- Sn₂ZnO₃ (tin zinc oxide) (C2/m), (1 0 0) surface plane, 8.9 Å thin film: DFT-PBEsol ionization energy 4.99 eV
- Ga2InSb3 (P3m1), (11-20) surface, 8.8 Å film: DFT-PBEsol ionization energy 4.59 eV
- diamond cubic Si, (0 0 1) surface plane, H-terminated 5.4 Å slab: HSE06@PBE ionization energy 5.79 eV
- rocksalt SrSe, (1 1 0) surface plane, 13.2 Å thin film: DFT-PBEsol ionization energy 4.16 eV